Simulation summary

Th3P4-type La₃Se₄
functional: DFT (r2SCAN)
D_calc: 6.45 g/cc
ΔE vs. competing phases: 18 meV per atom
cohesive energy Ec: 5.43 eV atom⁻¹
DOS at the Fermi level: 0.97 per eV per atom

Hf₂Pb₃S₇ [Pnma]
functional: HSE06, on the structure from r2SCAN+rVV10
electronic contribution to the relative permittivity at the HSE06 level: 8.28

Be₂Po₃Zn [Fdd2]
functional: DFT (r2SCAN)
formation energy from the elements: -0.18 eV atom⁻¹

AlSi2C2N [Pmn21]
functional: DFT (r2SCAN)
formation energy from the elements: -0.70 eV atom⁻¹